Computed values

formula	system	functional	remark	harmonic vibrational frequency (intensity-weighted average) [1/cm]
α-cristobalite SiO2(101) with 4.9 single silanols per nm²	band of the rock of CH3 bonded to Si (mixed with the antisymmetric Si-C stretch of CH3 bonded to Si; the 2nd highest in wavenumber of 3 such; 2 modes per cell) at the reacting site before the step O-SiMe3* + HfCl4 → O-HfCl3* + SiMe3Cl (earlier: SiMe3(NMe2) binds at O-H and loses NMe2 as HNMe2), 1.6 nm² cell	DFT (PBEsol)	such values missed their lab check in r2SCAN+rVV10	740